formula & case & functional & remark & uptake-rate ratio, H-terminated Si(110) over SiO$_{2}$, as log10, at 150 °C & uptake-rate ratio, H-terminated Si(110) over SiO$_{2}$, as log10, at 250 °C & uptake-rate ratio, H-terminated Si(110) over SiO$_{2}$, as log10, at 350 °C \\
\hline
Si(110), with one H on each top Si atom versus amorphous SiO2 with 4.1 OH per nm² & initial uptake of Mo(CO)6 with no inhibitor, precursor at 10 Pa & transition-state theory on optB88-vdW//r2SCAN+rVV10 (no better than guessing on published processes) & r2SCAN+rVV10 missed its lab check on sticking probabilities; first steps on ideal surfaces, not a film's selectivity; one patch of a glass that a learned potential made; the slab has a lower form; this approach missed its lab check on selectivity & -9.1 & -7.1 & -5.8 \\